First-principles data

When an In atom (with a share of the trapped electrons; neighbours O at 2.15, 2.27 and 2.28 Å; nearest metal In at 3.06 Å; 2.64 Å from the defect) at interstitial H (charge -1; as a hydroxyl; nearest metals Ga at 2.3 Å, Zn at 2.4 Å, In at 2.6 Å, Zn at 2.9 Å and In at 3.0 Å) in a-InGaZnO4 at a low density of 4.75 g/cm³ is calculated with HSE06 ΔSCF on r²SCAN geometries (remark: not checked against measurements; a learned potential made the glass; metals trap two of the electrons, and in HSE06 such forms are almost never as stable as charge +1; without the cell's charged background, about 0.2 eV higher per unit of positive charge), the In 3d BE shift vs. mean In BE of the defect-free film is -0.68 eV.

When an In atom (with a share of the trapped electrons; neighbours O at 2.06, 2.07, 2.18 and 2.18 Å; nearest metal In at 2.72 Å; 2.48 Å from the defect) at interstitial H (charge -1; as a hydroxyl; nearest metals Ga at 2.3 Å, In at 2.5 Å, In at 2.5 Å, In at 2.8 Å and Ga at 2.9 Å) in amorphous indium gallium zinc oxide with an atomic ratio of In:Ga:Zn = 3:1:1 is calculated with LAK ΔSCF on r²SCAN geometries (remark: not checked against measurements; a learned potential made the glass; it may ionize in a larger cell; metals trap two of the electrons, and in HSE06 such forms are almost never as stable as charge +1; includes a lasting rearrangement of the glass; without the cell's charged background, about 0.2 eV higher per unit of positive charge), the In 3d BE shift vs. mean In BE of the defect-free film is -0.71 eV.

When the metal atom (of those within 4 Å) whose 1s level changes most at an O vacancy (charge +2) in amorphous indium gallium zinc oxide with an atomic ratio of In:Ga:Zn = 5:1:3 is calculated with r²SCAN ΔSCF (remark: not checked against measurements; a learned potential made the glass; without the cell's charged background, about 0.2 eV higher per unit of positive charge; some sites aren't minima in HSE06; some sites include a lasting rearrangement of the glass), the average In 3d chemical shift at 10 indium sites from the mean indium binding energy in the defect-free film is 0.37 eV, the min. ΔBE(In 3d) (10 In sites, vs. mean In BE of the defect-free film) is 0.10 eV and the In 3d core-level shift (CLS) from the mean In 3d BE of the defect-free film, maximum across the 10 sites that are In is 1.05 eV.

We ran LAK ΔSCF on r²SCAN geometries on an In atom (with a share of the trapped electrons; neighbours O at 2.11, 2.16 and 2.34 Å; nearest metal Ga at 2.65 Å; 2.75 Å from the defect) at interstitial H (charge -1; as a hydroxyl; nearest metals Ga at 2.3 Å, In at 2.5 Å, In at 2.7 Å, In at 2.9 Å and Zn at 3.2 Å) in amorphous indium gallium zinc oxide with an atomic ratio of In:Ga:Zn = 2:2:1 (remark: not checked against measurements; a learned potential made the glass; metals trap two of the electrons, and in HSE06 such forms are almost never as stable as charge +1; without the cell's charged background, about 0.2 eV higher per unit of positive charge) and found that its In 3d BE shift vs. mean In BE of the defect-free film is 0.04 eV.

We ran HSE06 ΔSCF on r²SCAN geometries on an In atom (with a share of the trapped electrons; neighbours O at 2.16, 2.17, 2.26 and 2.28 Å; nearest metal In at 2.93 Å; 3.53 Å from the defect) at interstitial H (charge -1; as a hydroxyl; nearest metals In at 2.6 Å, In at 2.7 Å, In at 3.0 Å, In at 3.2 Å and In at 3.2 Å) in amorphous In2O3 (remark: not checked against measurements; a learned potential made the glass; it may ionize in a larger cell; metals trap two of the electrons, and in HSE06 such forms are almost never as stable as charge +1; includes a lasting rearrangement of the glass; without the cell's charged background, about 0.2 eV higher per unit of positive charge) and found that its In 3d BE shift vs. mean In BE of the defect-free film is -0.28 eV.

We ran r²SCAN ΔSCF on an In atom (neighbours O at 2.10, 2.11, 2.16, 2.17 and 2.22 Å; nearest metal In at 3.15 Å; 2.14 Å from the defect) at an O vacancy (charge +2; the missing O was bonded to 4 In; nearest metals In at 2.1 Å, In at 2.5 Å, In at 2.6 Å, In at 2.7 Å and Zn at 3.6 Å) in amorphous indium gallium zinc oxide with an atomic ratio of In:Ga:Zn = 2:1:1 (remark: not checked against measurements; a learned potential made the glass; without the cell's charged background, about 0.2 eV higher per unit of positive charge) and found that its In 3d BE shift vs. mean In BE of the defect-free film is 0.50 eV.

When an In atom (bonded to 5 O at 2.09 to 2.20 Å; 0.9 Å into the amorphous InGaZnO4 from the interface) in a stack of amorphous SiO2 film on amorphous InGaZnO4 is calculated with r²SCAN ΔSCF on HSE06 geometries (remark: atoms' shifts narrowly missed their lab check; one small model of the interface), the In 3d core-electron binding energy shift (ΔCEBE), with the a-InGaZnO4 interior average set to zero is 0.91 eV.

We ran HSE06 ΔSCF on r²SCAN geometries on an In atom (with a share of the trapped electrons; neighbours O at 2.13, 2.21, 2.29 and 2.49 Å; nearest metal In at 2.88 Å; 2.21 Å from the defect) at an O vacancy (charge 0; the missing O was bonded to 3 In and 1 Ga; nearest metals In at 1.9 Å, In at 2.2 Å, In at 2.5 Å, Ga at 3.1 Å and Ga at 3.5 Å) in amorphous In-Ga oxide (In:Ga = 3:1) (remark: not checked against measurements; a learned potential made the glass; it may ionize in a larger cell; includes a lasting rearrangement of the glass) and found that its In 3d BE shift vs. mean In BE of the defect-free film is -0.52 eV.

When an In atom (neighbours O at 2.06, 2.14, 2.14, 2.25 and 2.27 Å; H at 1.95 Å; nearest metal In at 3.20 Å; 1.95 Å from the defect) at an O vacancy holding two H (charge 0; as two H on metals; the missing O was bonded to 3 In and 1 Zn; nearest metals In at 2.1 Å, In at 2.1 Å, In at 2.1 Å, In at 3.3 Å and In at 3.8 Å) in amorphous indium gallium zinc oxide with an atomic ratio of In:Ga:Zn = 4:1:1 is calculated with r²SCAN ΔSCF (remark: not checked against measurements; a learned potential made the glass; includes a lasting rearrangement of the glass), the In 3d BE shift vs. mean In BE of the defect-free film is -0.54 eV.